{"formula": "MoTaNbAl9", "sg": "Fmm2", "xc": "DFT-PBEsol", "elastic Debye temperature [K]": 562.4}
{"formula": "Nb3N2", "sg": "R-3c", "xc": "HISS+SOC", "calculated band gap [eV]": 0.00}
{"formula": "Mo3Cr", "sg": "Pm-3n", "xc": "DFT (r2SCAN)", "calculated band gap [eV]": 0.00}
{"formula": "CaSiN2", "sg": "I-42d", "xc": "DFT-PBEsol", "lowest optical phonon at the zone centre (negative if imaginary) [cm⁻¹]": 158.4, "mean electronic relative permittivity": 5.068, "long-wavelength refractive index (mean over directions)": 2.251, "birefringence (extraordinary less ordinary index)": -0.033}